Calculated properties

HSE06 gives PdMnF6 [R-3, rhombohedral] a calculated direct band gap of 3.35 eV.